DD-r2SCAN gives the Ta-Ba pair (Ta_Hf–Ba_Hf) in monoclinic hafnium oxide (space group P21/c) (spin state with total moment 0 μB for defect charge -1 and 1 μB for defect charge -2) (remark: such values missed their lab check) a vertical luminescence energy for conduction-band electron capture, initial defect charge -1 of 0.20 eV and a vertical optical transition energy for electron ionization at q = -2 of 2.19 eV.
DD-r2SCAN predicts that an Au atom occupying a Hf lattice site (Au_Hf) in HZO (space group Pc) (spin state with total moment 0 μB for defect charge -1 and 1 μB for defect charge -2) (remark: such values missed their lab check) has a vertical luminescence energy for conduction-band electron capture, initial defect charge -1 of 1.71 eV and a vertical optical transition energy for electron ionization at q = -2 of 4.37 eV.